crystal  space group  system  theory  result  measured
AlHf7N8  P3m1  -  r2SCAN, from the optical spectrum  intraband plasma energy ħω_p 5.24 eV  -
strontium neodymium oxide (Sr12Nd4O15)  Im-3m  (210) slab  r2SCAN  γ_surf 0.84 J m-2  -
Ba2CdTe4  Pc  (010) surface  r2SCAN+rVV10  γ_surf 0.52 J m-2  -
ruthenium tetroxide  P-43n  -  HSE06+D3  calculated minimum direct band gap 3.90 eV; crystal density 3.54 g/cm^3; energy above the convex hull of competing phases 268 meV per atom  RuO4 (brown): density = 3.29 g/cm³